r2SCAN predicts that FeNiP(1 1 1) surface (space group No. 129) has a r²SCAN ΔE_ads(F) of -0.49 eV. r2SCAN predicts that the (11-1) surface of AgCu2O4 (space group P21/c) has a r²SCAN ΔE_ads(F) of 0.52 eV. r2SCAN predicts that Co3NiAs12(02-21) surface (space group No. 148) (slab: large) has a r²SCAN ΔE_ads(F) of -0.45 eV. r2SCAN gives the (10-10) surface of nickeline (NiAs) (space group P63/mmc) (slab: large) a r²SCAN ΔE_ads(F) of 0.19 eV. r2SCAN predicts that MgAl12 (space group R-3) (slab: large) has a r²SCAN ΔE_ads(F) of -1.76 eV. r2SCAN predicts that Ti4Pt2C2N(0001) surface (space group No. 164) (slab: large) has a r²SCAN ΔE_ads(F) of 0.27 eV. r2SCAN predicts that the (001) surface of AgCu3O4 (space group P2/m) (slab: large) has a r²SCAN ΔE_ads(F) of 0.87 eV. r2SCAN gives Co2Ir3(10-10) surface (space group No. 194) (slab: large) a r²SCAN ΔE_ads(F) of -0.31 eV. r2SCAN predicts that Ru3Al2(1 1 0) surface (space group No. 139) (slab: large) has a r²SCAN ΔE_ads(F) of -0.90 eV. r2SCAN gives the (01-12) surface of FeTiN2 (space group R3m) (slab: large) a r²SCAN ΔE_ads(F) of -1.18 eV. r2SCAN gives ZrBi2(1 1 2) surface (space group No. 140) (slab: large) a r²SCAN ΔE_ads(F) of -1.96 eV. r2SCAN gives Ni5Pt3(0 0 1) surface (space group No. 10) (slab: large) a r²SCAN ΔE_ads(F) of -0.08 eV. r2SCAN predicts that the (1 1 0) face of Ag8Mo3O12(AsO4) (space group No. 115) (slab: large) has a r²SCAN ΔE_ads(F) of 1.02 eV. r2SCAN gives the (001) surface of CoPd2Sn3Te3 (space group Pca21) (slab: large) a r²SCAN ΔE_ads(F) of -0.32 eV. r2SCAN gives Mn5Al8(4 0 -1) surface (space group No. 12) a r²SCAN ΔE_ads(F) of -2.17 eV. r2SCAN gives Ni5Te3(0 0 1) surface (space group No. 59) (slab: large) a r²SCAN ΔE_ads(F) of 0.08 eV.